{"formula": "hydroxylated monoclinic HfO2(-111), with 2.3 terminal OH and 2.3 bridging OH per nm²", "case": "surface Hf atom (bonded to 6 O, and to N of the adsorbate; 1.8 Å below the adsorbate-free surface's top heavy atom) beside intact adsorbed BuNH2, coverage 0.76 per nm²", "xc": "r²SCAN ΔSCF on r²SCAN+rVV10 geometries", "remark": "its lab check passed, but had no case like this; its calibration, in a metal, may not carry over; less sure for a transition metal in a compound", "core-level Hf 4f7/2 binding energy (from the vacuum level of the adsorbate-free surface, calibrated to one measured line) [eV]": 21.40}